Computed values

According to PBEsol, VNb₂TaO₁₀ (space group P4mm, tetragonal) has a formation enthalpy of -2.53 eV/atom. At the PBE level, NbTaLi₂S₆ (space group R3, rhombohedral) ((0001) biaxial strain, ε = +1%) shows a softest optical mode frequency at q = 0 (negative if unstable) of 64.15 cm^-1. According to PBE, SrCdP (space group P-6m2) (on the lattice of SrInP) has a mean nearest-neighbour distance of 2.960 Å and a mean distance between the cadmium site and the 3 closest atoms of 2.706 Å. At the PBEsol level, In3AlO6 (space group R3) (+0.75% uniaxial strain along [1-100]) shows a strain energy per atom of 0.408 meV/atom and a tension-positive uniaxial stress of 1.647 GPa. According to PBEsol, rutile-type iridium oxide ((001) biaxial strain, ε = +1.5%) has an out-of-plane strain normal to (001) of -1.000 %. At the PBE0@PBE level, Al₃PAs₂ (space group Imm2, orthorhombic) shows a theoretical smallest direct gap of 2.909 eV. According to PBE, Cd₄SSeTe₂ (space group P2/m, monoclinic) has a mass density of 6.668 g/cm³, a mean nearest-neighbour distance of 2.886 Å, a length of lattice vector a of 7.162 Å, a b of 4.124 Å, a length of lattice vector c of 7.279 Å and an interaxial angle β in the conventional cell of 109.1 °. At the MACE-MPA-0 (machine-learned potential) level, PtKRbI₆ (space group F4̄3m, cubic) (uniaxial strain ε = +1.5% along [111]) shows a V/N of 42.5 Å3/atom.